DFT results

We ran HSE06 on a vacancy on an O site near the interface of SiO2 with polar-face 4H-SiC (structure model 3) (3.2 Å into the amorphous SiO2 from interface 1, the Si face, (0001), of 4H-SiC against SiO2, at a site bonded to 2 Si) (remark: one site in one model; this method missed its lab check) and found that its isotropic Si-29 hyperfine coupling constant of the atom with the largest spin density, charge state +1 is -1037.0 MHz. When interstitial H near the interfaces of the HfO2/SiO2/Si(001) structure (0.5 Å into the amorphous SiO2 from interface 4, the lower (001) face of Si against SiO2, bonded to 1 O at charge +1, bonded to 1 Si at charge -1) is calculated with HSE06 (remark: one site in one model; its rebonding leaves an atom further out short of a bond; this method missed its lab check), the isotropic Si-29 hyperfine coupling constant of the atom with the largest spin density, charge state 0 is -230.7 MHz.